Calculated properties

## O on N's site in a stack of monoclinic HfO2(001) between TaN(001) electrodes, 4.3 Å inside the electrode from interface 1, at a site bonded to 6 Ta, 7.5×10¹³ per cm²
LAK results
remark: one site in one model; unstable Bader basins
net Bader charge of the O atom: -1.44 e

## Si(100)-(2×1) with coadsorbed OH and H (one pair per dimer, all OH along one edge of the dimer row), gain peak (mostly the umbrella of CH3 bonded to C) in the infrared difference spectrum (after less before, reacting groups only, field normal to the surface, 20 cm-1 line width) of the step O-H* + Hf(NEtMe)4 → O-Hf(NEtMe)3* + HNEtMe, 1.2 nm² cell
r2SCAN+rVV10 results
remark: not checked against measurements; this method's intensities are noisy on Si and Ge, and weak ones by twofold or more; the product may have lower forms
increase in infrared intensity per cell (equivalent single line of the same height): 5.5 km/mol

## clean (111) surface of platinum, tricarbonyl(trimethylenemethane)ruthenium adsorbed on a full inhibitor layer of ethanol (bound by EtOH → C2H5O* + ½ H2; 4.2 per nm²), 1.67 nm² cell
transition-state theory on r2SCAN+rVV10 results
remark: not checked against measurements; the reference layer relaxed to a lower form; with estimated vibrations
log10 of the molecular desorption rate constant in s⁻¹ at 150 °C: 12.7

## reaction Ru(chd)(CO)3* + O* → Ru(CO)3* + cyclo[CH(O)CH2CH2CHCHCH]* on Ru(10-15), chd: 1,3-cyclohexadiene
harmonic transition-state theory on r2SCAN+rVV10//rev-vdW-DF2 results
remark: the same calculation in rev-vdW-DF2 missed its lab check on barriers; the barrier may be far too high, as the path may not begin at the reactant's lowest pose; only an estimate, as no saddle converged
base-10 logarithm of the per-site forward rate constant in s⁻¹ at 200 °C and unit coverages: -13.9
base-10 logarithm of the per-site forward rate constant in s⁻¹ at 300 °C and unit coverages: -8.7
base-10 logarithm of the per-site forward rate constant in s⁻¹ at 400 °C and unit coverages: -4.9
log10 of the reverse reaction rate per site in s⁻¹ at unit coverages and 300 °C: -13.3

## sinoite (disilicon dinitride oxide), titanium replacing silicon, charge -1, spin 1/2, about C1 symmetry, nucleus: O with 1 Si at 1.59 Å and 1 Ti at 1.84 Å, 1.84 Å from the atom with the most spin
HSE results
spin-up minus spin-down p occupation in the atom's PAW sphere: -0.005 electrons

## organosilicate glass (SiCOH) with one methyl group to each Si (modelled as Si22C22O33H66), reaction Si-O + HCl → Si-Cl + H-O of one molecule with one Si-O bond, at one 1.64 Å bond picked for a low transition state, with the attacked Si bonded to O at 1.62, O at 1.64, O at 1.65 and C at 1.84 Å, and the leaving O to 2 Si at an angle of 127° to the bond
PBE0-D3(BJ) on r2SCAN+rVV10 geometries results
remark: the same calculation in r2SCAN+rVV10 missed its lab check on reaction energies; the glass is a bond-switching model
net reaction energy E<sub>rxn</sub> (reference: molecule in vacuum and empty glass matrix, negative values favorable): 0.01 eV

## amorphous Ga-Zn oxide (Ga:Zn = 1:2), Zn atom (bonded to 4 O at 1.92 to 2.05 Å) (the lower in coupling of 2 such), defect-free, quenched sample 2
LAK on r2SCAN geometries results
remark: such values missed their lab check; a learned potential made the glass
⁶⁷Zn quadrupole coupling constant (C_Q): -20.2 MHz

## SiO<sub>2</sub>(101) surface in the α-cristobalite phase with a silanol number of 4.9 OH/nm² (single silanols), etch step (*O)3TiF + HCl(g) → (*O)2TiClF···*OH (HCl adding across the Ti-O back bond; Ti in place of the reacting Si atom), 1.63 nm² cell
HSE06-D3(BJ)//r2SCAN+rVV10 with a CCSD(T) cluster correction results
remark: r2SCAN+rVV10 missed its lab check on barriers
E<sub>a</sub> (from the adsorbed state): 0.74 eV
TS energy relative to isolated reactants: 0.26 eV
backward activation energy E<sub>a</sub>,b: 0.55 eV

## RhScGe [P-62m], r2SCAN structure
PBEsol + Boltzmann transport with a constant mean free path results
remark: the same calculation in r2SCAN missed its lab check; the mean Hall coefficient's sign depends on the scattering that is assumed; so anisotropic that a polycrystal's value can lie far from the mean
ordinary Hall effect (OHE) coefficient in a weak a-axis magnetic field at 295 K (negative for electrons): 6.49 ×10⁻¹⁰ m³/C
initial slope dρ_H/dB of the ordinary Hall resistivity at 295 K for B ∥ c (negative if electron-like): -46.4 ×10⁻¹⁰ m³/C
orientation-averaged normal Hall coefficient at 295 K (low field, negative for n-type conduction): -11.1 ×10⁻¹⁰ m³/C

## amorphous ternary oxide containing indium and zinc in a mole ratio of 2 to 1, In atom (bonded to 5 O at 2.12 to 2.15 Å), defect-free, quenched sample 2
r²SCAN results
remark: such values missed their lab check, which had only other elements; a learned potential made the glass
¹¹⁵In quadrupolar coupling constant C_Q: -115 MHz
EFG asymmetry parameter η: 0.77

## reaction Mo((CH3)3CN)2Cl2* + BH2* → Mo((CH3)3CN)2Cl* + BH2Cl* on Mo(110)
harmonic transition-state theory on rev-vdW-DF2 results
remark: this method missed its lab check on barriers
base-10 logarithm of the per-site forward rate constant in s⁻¹ at 200 °C and unit coverages: 2.2
base-10 logarithm of the per-site forward rate constant in s⁻¹ at 300 °C and unit coverages: 3.9
base-10 logarithm of the per-site forward rate constant in s⁻¹ at 400 °C and unit coverages: 5.1
log10 of the reverse reaction rate per site in s⁻¹ at unit coverages and 300 °C: 11.1

## AlH<sub>3</sub>(N(CH<sub>3</sub>)<sub>3</sub>)(ads) → AlH<sub>3</sub>(ads) + N(CH<sub>3</sub>)<sub>3</sub>(ads) on CoAl(110) (Al/Co-terminated)
rev-vdW-DF2 results
remark: it probably has a faster way to split
TS Al···N distance (bond cleavage): 3.66 Å
magnitude of the imaginary frequency at the transition state in the rigid-slab approximation: 28 cm-1
net adsorbate charge at the transition state from Bader analysis: 0.38 e
ZPE difference between transition state and initial state: -0.10 eV